DFT results

Σ43 (761)[-111] symmetric tilt grain boundary in diamond-cubic Si | HSE06 (remark: from thin grains and few k-points, so it can be tenths of an eV off; may depend on the cell's size) | calculated gap energy Eg: 1.33 eV | energy of the highest occupied state relative to the bulk valence-band top: 0.01 eV | lowest unoccupied level relative to the bulk CBM: 0.19 eV